Relaxed structures from a DFT study of Ru(EtCp)2 adsorbed on bare In0.5Ga0.5As(110)

They can include metastable forms and reference structures, such as a clean host or a free molecule. Learned potentials proposed many of the starting structures, and made any amorphous part.

A slab (As40C14Ga20H18In20Ru), relaxed in r2SCAN+rVV10 with the first 32 atoms held:
113
Lattice="14.3476 0 0 -4.7253 13.5471 0 0 0 33" pbc="T T F"
As 2.444 0.86 5
As 12.024 4.247 5
As 7.255 7.634 5
As 2.487 11.021 5
As 9.668 0.518 5.185
As 4.9 3.905 5.185
As 0.132 7.292 5.185
As 9.711 10.679 5.185
In 9.822 3.061 5.726
In 5.054 6.448 5.726
In 0.286 9.835 5.726
In -4.482 13.222 5.726
Ga 2.691 3.124 5.833
Ga -2.077 6.511 5.833
Ga 7.503 9.898 5.833
Ga 2.734 13.285 5.833
As 5.932 0.875 7.337
In 13.05 3.345 7.277
As 1.163 4.262 7.337
In 8.282 6.731 7.277
As 10.743 7.649 7.337
In 3.514 10.118 7.277
As 5.975 11.035 7.337
In -1.255 13.505 7.277
Ga 5.899 3.35 7.38
Ga 1.131 6.737 7.38
Ga 10.71 10.124 7.38
Ga 5.942 13.51 7.38
As 13.013 0.725 7.492
As 8.245 4.112 7.492
As 3.476 7.498 7.492
As -1.292 10.885 7.492
As 9.545 0.831 9.432
As 4.791 4.209 9.439
As 0.014 7.606 9.434
As 9.614 10.988 9.44
As 2.282 0.678 9.536
In 2.328 3.303 9.481
Ga 9.484 3.315 9.485
As 11.849 4.078 9.531
Ga 4.722 6.694 9.482
In 11.898 6.703 9.494
As 7.093 7.451 9.536
Ga -0.066 10.089 9.501
In 7.158 10.074 9.467
As 2.3 10.844 9.518
In 2.357 13.466 9.492
Ga 9.537 13.472 9.477
As 13.081 0.853 11.452
As 8.322 4.224 11.484
As 3.553 7.609 11.461
Ga 3.497 10.074 11.548
As -1.188 10.976 11.524
Ga 13.038 3.315 11.579
As 1.033 4.104 11.613
Ga 8.275 6.69 11.595
As 5.833 10.865 11.576
Ga -1.27 13.438 11.588
As 5.805 0.687 11.656
In 5.863 3.313 11.698
In 1.086 6.734 11.696
As 10.624 7.477 11.657
In 10.684 10.106 11.707
In 5.905 13.486 11.68
Ga 2.596 3.032 13.116
Ga 7.368 9.795 13.095
Ga 2.69 13.161 13.133
In 9.85 3.086 13.239
Ga -2.126 6.417 13.155
In 5.056 6.469 13.233
In -4.5 13.258 13.22
In 0.265 9.915 13.427
As 2.706 10.815 13.737
As 2.574 0.69 13.766
As 12.197 4.066 13.784
As 7.4 7.464 13.779
As 9.397 10.799 13.937
As 9.457 0.618 13.966
As 4.651 4.002 13.966
As -0.065 7.378 13.982
H -2.406 11.057 14.812
H -0.016 12.312 15.085
C -1.607 10.761 15.475
C -0.317 11.409 15.599
H -2.666 7.92 15.755
H 10.631 9.205 16.297
C -1.654 9.662 16.397
H 3.365 1.444 16.543
C -2.782 8.69 16.532
C 0.417 10.71 16.62
H 5.612 0.315 16.725
H 5.733 2.077 16.826
H 1.422 10.936 16.939
C -0.4 9.637 17.088
H -3.5 13.533 17.136
C 5.352 1.187 17.329
C 3.843 1.282 17.514
Ru -1.39 11.554 17.472
H -0.115 8.924 17.845
H 10.615 7.361 17.946
C 11.483 8.018 17.895
C -2.827 13.133 17.88
H 3.608 2.164 18.123
H -1.979 7.413 18.096
C 3.213 0.087 18.157
H 5.872 1.094 18.285
H -2.95 8.766 18.686
C -3.089 12.026 18.744
H 10.351 11.443 18.773
C -0.966 12.819 19.197
C -1.932 11.829 19.557
H 0.016 12.925 19.632
H -1.809 11.07 20.315

A slab (As40C14Ga20H18In20Ru), relaxed in r2SCAN+rVV10 with the first 32 atoms held:
113
Lattice="14.3476 0 0 -4.7253 13.5471 0 0 0 33" pbc="T T F"
As 2.444 0.86 5
As 12.024 4.247 5
As 7.255 7.634 5
As 2.487 11.021 5
As 9.668 0.518 5.185
As 4.9 3.905 5.185
As 0.132 7.292 5.185
As 9.711 10.679 5.185
In 9.822 3.061 5.726
In 5.054 6.448 5.726
In 0.286 9.835 5.726
In -4.482 13.222 5.726
Ga 2.691 3.124 5.833
Ga -2.077 6.511 5.833
Ga 7.503 9.898 5.833
Ga 2.734 13.285 5.833
As 5.932 0.875 7.337
In 13.05 3.345 7.277
As 1.163 4.262 7.337
In 8.282 6.731 7.277
As 10.743 7.649 7.337
In 3.514 10.118 7.277
As 5.975 11.035 7.337
In -1.255 13.505 7.277
Ga 5.899 3.35 7.38
Ga 1.131 6.737 7.38
Ga 10.71 10.124 7.38
Ga 5.942 13.51 7.38
As 13.013 0.725 7.492
As 8.245 4.112 7.492
As 3.476 7.498 7.492
As -1.292 10.885 7.492
As 9.565 0.827 9.439
As 4.781 4.22 9.432
As 0.022 7.6 9.436
As 9.593 10.994 9.429
As 2.256 0.683 9.522
In 2.32 3.306 9.487
Ga 9.494 3.311 9.479
As 11.862 4.062 9.536
Ga 4.719 6.704 9.484
In 11.908 6.686 9.48
As 7.084 7.465 9.532
Ga -0.043 10.086 9.482
In 7.131 10.089 9.492
As 2.329 10.839 9.537
In 2.38 13.463 9.473
Ga 9.512 13.477 9.504
As 13.108 0.82 11.527
As 8.313 4.241 11.454
As 3.558 7.613 11.482
As -1.212 11 11.462
As 5.773 0.706 11.583
Ga 13.043 3.283 11.588
As 1.043 4.079 11.645
Ga 8.273 6.702 11.581
As 10.619 7.482 11.615
Ga 3.514 10.079 11.596
Ga -1.292 13.465 11.567
In 5.862 3.327 11.682
In 1.099 6.705 11.691
In 10.675 10.112 11.677
As 5.863 10.862 11.656
In 5.91 13.49 11.704
Ga 2.637 3.01 13.135
Ga -2.159 6.417 13.12
Ga 2.594 13.186 13.09
In 9.816 3.109 13.22
In 5.082 6.473 13.239
Ga 7.463 9.798 13.153
In 0.293 9.857 13.23
In -4.526 13.301 13.437
As 2.634 0.669 13.762
As 12.174 4.074 13.765
As 7.43 7.449 13.788
As 2.635 10.857 13.778
As 9.346 0.647 13.924
As 4.687 4.005 13.966
As -0.104 7.39 13.962
As 9.533 10.752 13.959
H 11.849 0.954 14.937
H 6.571 11.479 15.103
C 12.62 0.506 15.546
H -0.088 2.05 15.5
C 13.914 1.082 15.833
H 10.553 3.124 16.144
C 6.64 11.844 16.141
C 7.796 12.792 16.226
H 5.709 12.396 16.298
H 8.804 3.369 16.356
C 0.26 0.171 16.7
C 9.759 3.277 16.88
H 7.605 10.041 16.865
C 9.032 12.592 16.923
H 5.847 10.032 17.009
H 1.261 0.302 17.08
C 6.734 10.661 17.091
H 9.394 1.206 17.354
H 9.954 4.227 17.381
H 9.284 11.727 17.517
Ru 12.791 0.844 17.687
C 9.723 2.118 17.864
H 12.258 3.686 18.111
H 6.819 10.999 18.126
C 11.036 1.856 18.536
H 8.973 2.321 18.638
C 12.17 2.728 18.602
C 11.355 0.695 19.309
C 13.172 2.115 19.414
H 5.978 13.393 19.456
H -0.208 2.529 19.65
C 12.667 0.853 19.852
H 13.184 0.145 20.481

A slab (As40C14Ga20H18In20Ru), relaxed in r2SCAN+rVV10 with the first 32 atoms held:
113
Lattice="14.3476 0 0 -4.7253 13.5471 0 0 0 33" pbc="T T F"
As 2.444 0.86 5
As 12.024 4.247 5
As 7.255 7.634 5
As 2.487 11.021 5
As 9.668 0.518 5.185
As 4.9 3.905 5.185
As 0.132 7.292 5.185
As 9.711 10.679 5.185
In 9.822 3.061 5.726
In 5.054 6.448 5.726
In 0.286 9.835 5.726
In -4.482 13.222 5.726
Ga 2.691 3.124 5.833
Ga -2.077 6.511 5.833
Ga 7.503 9.898 5.833
Ga 2.734 13.285 5.833
As 5.932 0.875 7.337
In 13.05 3.345 7.277
As 1.163 4.262 7.337
In 8.282 6.731 7.277
As 10.743 7.649 7.337
In 3.514 10.118 7.277
As 5.975 11.035 7.337
In -1.255 13.505 7.277
Ga 5.899 3.35 7.38
Ga 1.131 6.737 7.38
Ga 10.71 10.124 7.38
Ga 5.942 13.51 7.38
As 13.013 0.725 7.492
As 8.245 4.112 7.492
As 3.476 7.498 7.492
As -1.292 10.885 7.492
As 9.547 0.832 9.432
As 4.79 4.21 9.436
As 0.014 7.605 9.431
As 9.607 10.986 9.438
As 2.284 0.672 9.539
In 2.328 3.296 9.479
Ga 9.486 3.316 9.484
As 11.851 4.078 9.531
Ga 4.725 6.696 9.481
In 11.898 6.703 9.493
As 7.096 7.45 9.537
Ga -0.067 10.089 9.502
In 7.149 10.073 9.471
As 2.298 10.842 9.521
In 2.359 13.465 9.489
Ga 9.537 13.47 9.477
As 13.082 0.852 11.451
As 8.325 4.223 11.482
As 3.555 7.609 11.46
As -1.194 10.974 11.527
Ga 13.039 3.313 11.58
As 1.038 4.09 11.615
Ga 8.281 6.69 11.597
Ga 3.477 10.074 11.562
As 5.815 10.865 11.578
Ga -1.265 13.437 11.596
As 5.808 0.688 11.65
In 5.865 3.316 11.693
In 1.095 6.72 11.68
As 10.631 7.473 11.66
In 10.679 10.102 11.701
In 5.905 13.485 11.68
Ga 2.606 3.027 13.123
Ga 7.359 9.797 13.085
Ga 2.68 13.161 13.135
In 9.847 3.08 13.239
Ga -2.118 6.406 13.157
In 5.06 6.469 13.23
In -4.493 13.27 13.222
In 0.245 9.897 13.432
As 2.588 0.685 13.779
As 12.195 4.056 13.787
As 7.402 7.469 13.778
As 2.679 10.819 13.756
As 9.384 10.809 13.918
As 9.454 0.612 13.965
As 4.662 4.002 13.963
As -0.045 7.353 13.965
H -2.398 11.075 14.809
H 11.398 7.998 15.187
H 0.007 12.174 15.402
C -1.656 10.652 15.47
C -0.364 11.23 15.775
C -2.968 8.504 16.167
H 10.454 9.085 16.161
C -1.803 9.441 16.231
H 0.975 0.025 16.369
C 0.278 10.368 16.727
H 9.53 12.242 16.791
C -0.599 9.273 16.989
H 1.265 10.51 17.14
H -2.123 6.799 17.212
H 10.462 6.844 17.199
C -4.236 13.068 17.211
H 13.149 0.89 17.255
C 11.358 7.461 17.273
Ru -1.57 11.146 17.575
H -0.388 8.449 17.653
C 13.911 0.501 17.934
H 3.181 0.49 17.955
C -3.18 12.519 18.113
H 0.127 1.347 18.332
H 11.365 7.939 18.255
C -1.917 13.129 18.407
H 13.404 0.014 18.769
H 10.24 10.65 18.919
C -3.272 11.335 18.912
C -1.238 12.329 19.374
C -2.075 11.213 19.685
H -0.263 12.528 19.79
H -1.846 10.424 20.385

A slab (As40C14Ga20H18In20Ru), relaxed in r2SCAN+rVV10 with the first 32 atoms held:
113
Lattice="14.3476 0 0 -4.7253 13.5471 0 0 0 33" pbc="T T F"
As 2.444 0.86 5
As 12.024 4.247 5
As 7.255 7.634 5
As 2.487 11.021 5
As 9.668 0.518 5.185
As 4.9 3.905 5.185
As 0.132 7.292 5.185
As 9.711 10.679 5.185
In 9.822 3.061 5.726
In 5.054 6.448 5.726
In 0.286 9.835 5.726
In -4.482 13.222 5.726
Ga 2.691 3.124 5.833
Ga -2.077 6.511 5.833
Ga 7.503 9.898 5.833
Ga 2.734 13.285 5.833
As 5.932 0.875 7.337
In 13.05 3.345 7.277
As 1.163 4.262 7.337
In 8.282 6.731 7.277
As 10.743 7.649 7.337
In 3.514 10.118 7.277
As 5.975 11.035 7.337
In -1.255 13.505 7.277
Ga 5.899 3.35 7.38
Ga 1.131 6.737 7.38
Ga 10.71 10.124 7.38
Ga 5.942 13.51 7.38
As 13.013 0.725 7.492
As 8.245 4.112 7.492
As 3.476 7.498 7.492
As -1.292 10.885 7.492
As 9.546 0.829 9.434
As 4.791 4.207 9.438
As 0.011 7.615 9.428
As 9.607 10.986 9.438
As 2.281 0.672 9.537
In 2.331 3.295 9.474
Ga 9.483 3.313 9.484
As 11.847 4.075 9.529
Ga 4.722 6.692 9.481
In 11.9 6.701 9.491
As 7.092 7.451 9.535
Ga -0.064 10.098 9.506
In 7.147 10.075 9.476
As 2.307 10.843 9.524
In 2.357 13.466 9.49
Ga 9.535 13.47 9.478
As 13.079 0.841 11.454
As 8.322 4.222 11.482
As 3.551 7.605 11.46
As -1.185 10.981 11.537
Ga 13.034 3.304 11.575
As 1.022 4.109 11.589
Ga 8.277 6.689 11.592
Ga 3.491 10.067 11.562
As 5.836 10.858 11.602
Ga -1.274 13.449 11.599
As 5.805 0.686 11.651
In 5.863 3.312 11.698
In 1.083 6.732 11.678
As 10.626 7.476 11.652
In 10.689 10.106 11.696
In 5.901 13.482 11.684
Ga 2.589 3.07 13.098
Ga -2.127 6.407 13.147
Ga 7.399 9.797 13.11
In 9.845 3.079 13.238
In 5.063 6.475 13.23
Ga 2.671 13.161 13.15
In -4.491 13.256 13.223
In 0.264 9.9 13.437
As 2.557 0.741 13.76
As 12.195 4.056 13.777
As 7.41 7.461 13.779
As 2.696 10.809 13.755
As 9.45 0.613 13.969
As 4.65 4.01 13.961
As -0.062 7.357 13.967
As 9.44 10.793 13.952
H -0.838 12.205 14.782
H 5.69 0.143 15.018
H -2.365 9.972 15.069
C -0.682 11.419 15.51
C -1.523 10.251 15.688
C 5.807 0.253 16.104
H 6.614 0.965 16.28
H 2.3 12.047 16.379
H 4.868 0.685 16.457
C 0.276 11.453 16.586
H -4.375 12.576 16.635
C -1.057 9.56 16.847
C 1.365 12.463 16.774
H 2.296 0.833 17.137
H -1.46 8.637 17.233
C 0.039 10.295 17.391
Ru -1.751 11.556 17.396
C -3.687 12.557 17.466
C -2.656 13.509 17.735
H 1.529 12.611 17.845
H 0.605 10.022 18.269
C -3.638 11.56 18.485
H 10.063 10.7 18.561
H 4.476 0.805 18.82
C -1.965 13.113 18.924
C -2.577 11.899 19.379
C 3.866 0.323 19.589
H 0.424 12.163 19.95
H 3.426 1.139 20.176
H -2.285 11.334 20.251
C 0.019 13.018 20.496
H 5.576 0.054 20.892
H -0.547 12.631 21.346

A slab (As40C14Ga20H18In20Ru), relaxed in r2SCAN+rVV10 with the first 32 atoms held:
113
Lattice="14.3476 0 0 -4.7253 13.5471 0 0 0 33" pbc="T T F"
As 2.444 0.86 5
As 12.024 4.247 5
As 7.255 7.634 5
As 2.487 11.021 5
As 9.668 0.518 5.185
As 4.9 3.905 5.185
As 0.132 7.292 5.185
As 9.711 10.679 5.185
In 9.822 3.061 5.726
In 5.054 6.448 5.726
In 0.286 9.835 5.726
In -4.482 13.222 5.726
Ga 2.691 3.124 5.833
Ga -2.077 6.511 5.833
Ga 7.503 9.898 5.833
Ga 2.734 13.285 5.833
As 5.932 0.875 7.337
In 13.05 3.345 7.277
As 1.163 4.262 7.337
In 8.282 6.731 7.277
As 10.743 7.649 7.337
In 3.514 10.118 7.277
As 5.975 11.035 7.337
In -1.255 13.505 7.277
Ga 5.899 3.35 7.38
Ga 1.131 6.737 7.38
Ga 10.71 10.124 7.38
Ga 5.942 13.51 7.38
As 13.013 0.725 7.492
As 8.245 4.112 7.492
As 3.476 7.498 7.492
As -1.292 10.885 7.492
As 9.563 0.825 9.44
As 4.78 4.218 9.432
As 0.021 7.599 9.436
As 9.592 10.992 9.427
As 2.255 0.682 9.523
In 2.319 3.305 9.487
Ga 9.493 3.309 9.478
As 11.862 4.058 9.537
Ga 4.718 6.702 9.484
In 11.908 6.682 9.479
As 7.083 7.464 9.532
Ga -0.043 10.085 9.481
In 7.131 10.088 9.491
As 2.328 10.838 9.537
In 2.378 13.462 9.473
Ga 9.511 13.476 9.505
As 13.108 0.814 11.531
As 8.312 4.238 11.454
As 3.557 7.611 11.482
As -1.213 10.997 11.461
As 5.769 0.704 11.583
Ga 13.043 3.278 11.589
As 1.041 4.076 11.644
Ga 8.271 6.698 11.581
As 10.619 7.474 11.615
Ga 3.513 10.077 11.595
Ga -1.296 13.463 11.569
In 5.861 3.325 11.682
In 1.097 6.703 11.691
In 10.676 10.104 11.671
As 5.862 10.86 11.655
In 5.908 13.488 11.705
Ga 2.633 3.006 13.137
Ga -2.158 6.411 13.121
Ga 2.591 13.184 13.09
In 9.816 3.108 13.221
In 5.078 6.468 13.238
Ga 7.46 9.792 13.15
In 0.292 9.854 13.229
In -4.526 13.286 13.438
As 2.63 0.666 13.765
As 12.175 4.068 13.769
As 7.426 7.444 13.787
As 2.634 10.855 13.778
As 9.342 0.648 13.923
As 4.684 4 13.966
As -0.104 7.387 13.962
As 9.535 10.737 13.952
H 11.841 0.908 14.964
H 6.497 11.438 15.035
C 12.596 0.424 15.565
H -0.075 1.93 15.577
C 13.902 0.96 15.876
C 6.565 11.772 16.083
H 10.631 3.031 16.179
H 5.643 12.338 16.246
C 7.739 12.693 16.206
H 8.896 3.363 16.378
C 0.221 0.007 16.72
H 7.486 9.93 16.766
C 9.84 3.22 16.909
H 5.726 9.953 16.889
C 8.966 12.444 16.904
C 6.625 10.561 17
H 1.222 0.104 17.109
H 9.373 1.167 17.37
H 10.078 4.157 17.417
H 9.193 11.555 17.472
Ru 12.761 0.694 17.716
C 9.737 2.06 17.888
H 6.704 10.867 18.045
H 12.316 3.535 18.232
C 11.028 1.733 18.573
H 8.988 2.296 18.654
C 12.189 2.565 18.687
C 11.296 0.536 19.31
H 5.89 13.252 19.417
C 13.157 1.891 19.491
H -0.215 2.267 19.756
C 12.604 0.632 19.878
H 8.363 13.434 20.491

The free adsorbate (C14H18Ru), relaxed in r2SCAN+rVV10:
33
C14H18Ru
Ru 0.033 -0.014 0.033
C 1.004 -1.925 -0.363
C -0.248 -1.887 -1.059
C -1.387 -2.847 -0.923
C -1.538 -3.442 0.471
C -0.181 -0.795 -1.984
C 1.097 -0.168 -1.861
C 1.829 -0.867 -0.854
H 1.278 -2.63 0.406
H -2.309 -2.334 -1.211
H -1.252 -3.659 -1.649
H -0.663 -4.031 0.749
H -2.407 -4.1 0.522
H -1.656 -2.651 1.213
H -0.968 -0.506 -2.664
H 1.447 0.677 -2.433
H 2.832 -0.64 -0.524
C 0.47 1.254 1.752
C -0.117 2.056 0.721
C 0.475 3.265 0.067
C 1.993 3.227 -0.056
C -1.428 1.533 0.478
C -1.648 0.423 1.349
C -0.469 0.248 2.136
H 1.457 1.382 2.169
H 0.024 3.38 -0.923
H 0.18 4.154 0.64
H 2.309 2.342 -0.609
H 2.471 3.196 0.925
H 2.364 4.113 -0.573
H -2.132 1.925 -0.242
H -2.546 -0.172 1.406
H -0.315 -0.506 2.892
